DFT results

With CAM-B3LYP, we obtain for Sr4HfTiO8 (Cmmm) (remark: doubtful: it includes the strain energy of another functional's geometry) a ΔE_mix vs. I4/mmm Sr2TiO4 and I4/mmm Sr2HfO4 of 3.392 meV atom⁻¹.